Computed values

compound  symmetry  method  reflectance dip wavelength [nm]  dip reflectance [%]
cubic NbVCrFe  F-43m, cubic  r²SCAN  450  52